DFT results

rev-vdW-DF2 run on WHfS2Te2 (P3m1), on the lattice of WMoS2Te2 finished: density of states within about 0.2 eV of the Fermi energy = 0.538 states/eV per atom
GGA-PBEsol run on hexagonal NbSTe (P-6m2) finished: density of states within about 0.2 eV of the Fermi energy = 1.167 states/eV per atom